Simulation summary

Task: estimate the HSE06 result for a vacancy of Mg next to interstitial H in MgO in Fm-3m (charge 0, spin 1/2, about C4v symmetry, nucleus: Mg with 6 O at 2.01 to 2.23 Å, 2.23 Å from the atom with the most spin) (remark: HSE06, which gave the structure, may spread the hole too far).
Answer: ²⁵Mg quadrupolar coupling constant C_Q 6.35 MHz, nuclear quadrupole coupling asymmetry η 0.00, net spin within the atom's Voronoi cell 0.008 electrons, s-projected spin magnetization within the atom's PAW sphere -0.002 electrons, spin-up minus spin-down p occupation in the atom's PAW sphere 0.001 electrons and integrated d spin density inside the atomic PAW sphere 0.003 electrons